BaCaSnSb2 (space group C2) | r²SCAN (remark: doubtful: it includes the strain energy of another functional's geometry) | energy of mixing from Ba2SnSb2 and Ca2SnSb2 in the Immm structure 41.40 meV/atom